DFT results

amorphous In-Ga-Zn oxide (In:Ga:Zn = 3:1:1), O atom (bonded to 3 In and 1 Ga; 2.56 Å from the defect) at interstitial H (charge -1; as a hydroxyl; nearest metals In at 2.6 Å, Zn at 2.8 Å, In at 2.8 Å, In at 2.9 Å and In at 3.0 Å) | HSE06 on r2SCAN geometries (remark: such values missed their lab check; a learned potential made the glass; it may ionize in a larger cell; metals trap two of the electrons, and in HSE06 such forms are almost never as stable as charge +1; includes a lasting rearrangement of the glass; the sign means little, as η is near 1) | ¹⁷O quadrupolar coupling constant C_Q -1.50 MHz
hydroxylated h-La₂O₃(0001) with 10.0 OH nm⁻², O atom (in CHO2; bonded to C, and to 2 La of the surface; accepting an H bond from O) of the adsorbed product of the step OH* + HCOOH → O2CH* + H2O, θ = 0.83 nm⁻² | r2SCAN ΔSCF on r2SCAN+rVV10 geometries (remark: its lab check passed, but had no case like this; one of several forms of this termination; the surface is metastable, as it has a lower form; the substrate's O line converged slowly; the product may have lower forms; a little less sure, as it converged slowly) | O 1s relative binding energy (substrate line set to zero) 3.81 eV | O 1s final-state shift vs. the substrate line 1.50 eV